| Crystal | Case | Theory | Remark | Maximum cross-section σ_max of the 1st of 2 O K-edge absorption peaks [Mb] | X-ray absorption cross-section σ at the 2nd of 2 O K-edge peaks [Mb] |
|---|---|---|---|---|---|
| amorphous InGaZnO4 of low density (5.53 g/cm³) | O atom (neighbours Ga at 1.83 Å (which has 5 O), In at 2.12 Å (6 O), In at 2.13 Å (5 O)), defect-free, quenched sample 6, 1 eV broadening, energy scale calibrated to ZnO's measured peak | r²SCAN with a full core hole | not checked against measurements; a learned potential made the glass | 1.04 | 0.77 |